With RPA@r2SCAN, we obtain for BaAs3 (C2/m, No. 12) an E_form of -0.7 eV/atom.